DFT results

| crystal | system | method | remark | segregation energy relative to an interstitial site in bulk Mo (negative = favorable segregation) [eV] |
|---|---|---|---|---|
| C at the Σ9 (221)[1-10] symmetric tilt grain boundary in bcc Mo | substituting on the most compressed Mo site, one solute atom per 0.89 nm² | DFT-r2SCAN | this method missed its lab check | -1.38 |